DFT results

h-boron nitride, N_B–C_B, at the measured lattice, charge 0, spin 1/2, about C1 symmetry, nucleus: B with 3 N at 1.43 to 1.44 Å, 2.42 Å from the atom with the most spin, the higher in isotropic coupling's size of 2 such | r²SCAN on HSE06 geometries (remark: in a test radical the isotropic part was over 25% off the all-electron value) | isotropic hyperfine parameter a for ¹¹B 18.3 MHz | dipolar hyperfine coupling T of ¹¹B (A∥ = a_iso + 2T) 2.85 MHz